m-HfO$_{2}$, lanthanum on the hafnium site (La$_{\mathrm{Hf}}$), charge +1, spin 1, about C1 symmetry by r2SCAN on HSE06 geometries (remark: a lower, rearranged state exists) => net spin on all the Hf atoms -0.06 electrons, net spin on all the La atoms 0.04 electrons, net spin on all the O atoms 2.02 electrons